First-principles data

isolated slab with 6 metal-atom layers built from bulk P42/nmc ZrO₂ in the (101) orientation, indexed on a 3.6 × 3.6 × 5.2 Å cell, 1×2 cell, bare, doped with 2 Al for Zr and 1 O vacancy per 91 Å² cell, dopants in the outermost cation layer by one-shot HSE06 on r2SCAN+rVV10 orbitals and geometries (remark: the same calculation in r2SCAN+rVV10 missed its lab check) -> energy of segregation from the centre of the film (negative if exothermic) -0.452 eV per Al